Calculated properties

- HBr on the bare molybdenum (110) surface, molecular adsorption, coverage 0.89 nm⁻²: r2SCAN+rVV10 (remark: at best metastable, as a reacted form is lower in r2SCAN+rVV10) shortest Br-Mo bond length between adsorbate and surface 2.73 angstrom, largest adsorption-induced change in Br-H bond length 0.062 angstrom